{"formula": "Ru(CH2CHCH2)(CH2CHCH) adsorbed on the Ru(0001) surface", "xc": "RPBE//rev-vdW-DF2", "remark": "the same calculation in rev-vdW-DF2 missed its lab check", "E_form (ref. Ru(s), CH4(g), H2(g)) [eV]": 7.29}
{"formula": "CHC adsorbed on the Ir(111) surface", "xc": "rev-vdW-DF2", "remark": "this method missed its lab check", "energy of formation from CH4(g) and H2(g) [eV]": 2.51}
{"formula": "nitrogen-on-oxygen substitutional defect in InGaZnO4 (amorphous)", "case": "original site bonds O–Ga 1.81 Å, O–Zn 2.00 Å, O–In 2.10 Å, E_F = E_CBM, chemical potentials from ½N2 and ½O2", "xc": "HISS", "remark": "a learned potential made the glass; not checked against measurements, and a related check on crystals missed; one site in one model", "E_f (q = +1) [eV]": 5.93, "E_f (q = -1) [eV]": 3.95}
{"formula": "AlH3I adsorbed on the Mo(110) surface", "xc": "r²SCAN+rVV10//rev-vdW-DF2", "remark": "the same calculation in rev-vdW-DF2 missed its lab check; some starts fell apart, so it may be short-lived", "E_form (ref. Al(s), HI(g), H2(g)) [eV]": -4.07}
{"formula": "Cp adsorbed on N-terminated ε-TaN(10-11)", "xc": "optB88-vdW//rev-vdW-DF2", "remark": "the same calculation in rev-vdW-DF2 missed its lab check", "energy of formation from CH4(g) and H2(g) [eV]": 3.67}
{"formula": "Rh(PF3)3 adsorbed on the Rh(111) surface", "xc": "rev-vdW-DF2", "remark": "this method missed its lab check; a bond is so stretched that an adsorbate may be little more than its pieces; some starts fell apart, so it may be short-lived", "ΔE_form (ref. Rh(s), HF(g), PH3(g), H2(g)) [eV]": -7.78}
{"formula": "CHCHCCHCHC adsorbed on the W(110) surface", "xc": "RPBE//rev-vdW-DF2", "remark": "the same calculation in rev-vdW-DF2 missed its lab check", "energy of formation from CH4(g) and H2(g) [eV]": 5.78}